Calculated properties

Crystal, System, Method, Remark, Result
"AB-type thermal ALD of Mo on Mo(110) (A = Mo(CO)6, B = 1,3-cyclohexadiene)", "doses: 10 Pa for 2 s then 100 Pa for 10 s, with 5 s purges, chd: 1,3-cyclohexadiene", a mean-field microkinetic model on rev-vdW-DF2 (worse than guessing on published processes), "this model missed its lab check; the model has no sink for the precursor's carbon, so any that stays limits growth; saturation is unsure, as dense layers rebuild the surface; unlimited, CVD-like growth from an endless supply of gas, with solid C favoured; the precursor alone deposits more if its residues can form a compound; not yet steady", net growth per cycle of molybdenum at a deposition temperature of 300 °C 120 atoms/nm²
"MoSi2 thermal ALD using MoOCl4 as the first precursor and SiH3CH3 as the second, on the Mo/Si-terminated tetragonal MoSi2(110) substrate", "doses: 10 Pa for 2 s then 100 Pa for 10 s, with 5 s purges", a mean-field microkinetic model on optB88-vdW//rev-vdW-DF2 (worse than guessing on published processes), this model missed its lab check; some by-products' volatility is assumed; self-limited growth; the amount may depend on the film's assumed reach, net growth per cycle of molybdenum at a deposition temperature of 400 °C 3.8 atoms/nm²; net growth per cycle of silicon at a deposition temperature of 400 °C 7.5 atoms/nm²